Computed values

| Compound | System | Theory | Remark | Result |
|---|---|---|---|---|
| amorphous InGaZnO4 with 6.9 OH per nm² | those unreacted O-H bonds that were held in place (5 per cell) around the step O-H* + O-SiMe2(NMe2)* → (O)2SiMe2* + HNMe2 (earlier: SiMe2(NMe2)2 binds at O-H and loses NMe2 as HNMe2), 1.2 nm² cell | finite-field PBEsol | not checked against measurements; one small patch, and a learned potential made the glass; the product may have lower forms; each bond is taken as a local mode | summed IR stretch intensity (after the step, E ⊥ surface) 66 km/mol |
| H-terminated Si(100)-(2×1) (one H per dimer atom) | those unreacted Si-H bonds that were held in place (7 per cell) around the step Si-H* + SiPh(OMe)3 → Si-SiPh(OMe)2* + MeOH, 1.2 nm² supercell | finite-field PBEsol | not checked against measurements; each bond is taken as a local mode | total IR intensity of their stretching modes before the reaction step (electric field normal to the surface) 95 km/mol |
| α-cristobalite SiO₂(101) surface with 4.9 single silanol groups per nm² | those unreacted O-H bonds that were held in place (2 per cell) around the step B-O-H* + HfCl4 → B-O-HfCl3* + HCl (earlier: BCl3 binds at O-H and loses Cl as HCl, then H2O replaces the grafted group's Cl with OH, releasing HCl (twice)), 1.6 nm² supercell | finite-field PBEsol | not checked against measurements; the product may have lower forms; each bond is taken as a local mode | summed IR stretch intensity (after the step, E ⊥ surface) 29 km/mol |
| hydroxylated hexagonal La₂O₃(0001) surface with 10.0 OH/nm² | those unreacted O-H bonds that were held in place (7 per cell) around the step O-HfCl3* + H2O → O-HfCl2(OH)* + HCl (earlier: HfCl4 binds at O-H and loses Cl as HCl), 1.2 nm² supercell | finite-field PBEsol | not checked against measurements; one of several forms of this termination; the product may have lower forms; each bond is taken as a local mode | summed IR stretch intensity (after the step, E ⊥ surface) 87 km/mol |
| aminated monoclinic HfO2(001), with 3.8 bridging NH2 and 3.8 bridging OH per nm² | those unreacted O-H bonds that were held in place (3 per cell) around the step N-H* + SiMe3(NMe2) → N-SiMe3* + HNMe2, 1.1 nm² cell | finite-field PBEsol | not checked against measurements; the product may have lower forms; each bond is taken as a local mode | summed IR stretch intensity (after the step, E ⊥ surface) 2 km/mol |
| hydroxylated MgO(111), with 13.1 bridging OH per nm² | those unreacted O-H bonds that were held in place (3 per cell) around the step O-H* + Hf(NMe2)4 → O-Hf(NMe2)3* + HNMe2, 0.9 nm² cell | finite-field PBEsol | not checked against measurements; the product may have lower forms; each bond is taken as a local mode | summed IR stretch intensity (after the step, E ⊥ surface) 24 km/mol |